Computed values

Q: What does r²SCAN+rVV10 give for a (130) slab of Br4RuSc3 (space group I4/m, no. 87)?
A: The specific surface energy is 0.16 J m⁻².

Task: estimate the r²SCAN result for a (11-20) slab of Cd4O5Zn (space group R3m, no. 160).
Answer: specific surface energy 0.80 J m⁻²

Task: estimate the r²SCAN result for the (211) surface of Ba2TiGeO6 (space group Fm-3m) (another cut).
Answer: specific surface energy 1.58 J m⁻²

Task: estimate the r²SCAN+rVV10 result for a (01-1) slab of Cu2GeS2Te2Zn (space group P1, no. 1).
Answer: specific surface energy 0.55 J m⁻²